Simulation summary

Ag₂B₂MgNaPt₆ (No. 191)
functional: r2SCAN
density: 12.36 g/cm³
energy above competing phases: 82 meV/atom
cohesive energy: 4.97 eV/atom
states at Fermi level: 0.27 per eV per atom

Cd₄Se₁₅Zn₁₂ (No. 217)
functional: r2SCAN
density: 5.52 g/cm³
energy above competing phases: 28 meV/atom
cohesive energy: 2.71 eV/atom

Ce3Pd4H12 (Im-3m)
functional: r2SCAN
density: 6.78 g/cm³
energy above competing phases: 33 meV/atom
cohesive energy: 3.44 eV/atom
states at Fermi level: 0.25 per eV per atom

Ta3Re2Au2 (I4/mmm)
functional: r2SCAN
density: 18.72 g/cm³
energy above competing phases: 58 meV/atom
cohesive energy: 6.82 eV/atom
states at Fermi level: 0.29 per eV per atom

KN₁₆Si₈Ta₄ (No. 187)
functional: r2SCAN
density: 5.53 g/cm³
energy above competing phases: 53 meV/atom
cohesive energy: 6.28 eV/atom

IrB (P63/mmc)
functional: r2SCAN
density: 16.18 g/cm³
energy above competing phases: 35 meV/atom
cohesive energy: 6.85 eV/atom
states at Fermi level: 0.14 per eV per atom

BeLi₂Se₄Si (No. 7)
functional: r2SCAN
density: 3.60 g/cm³
energy above competing phases: -3 meV/atom
cohesive energy: 3.72 eV/atom

As₄ClCs₂NaO₁₂Ta₂ (No. 203)
functional: r2SCAN
density: 4.41 g/cm³
energy above competing phases: 85 meV/atom
cohesive energy: 4.99 eV/atom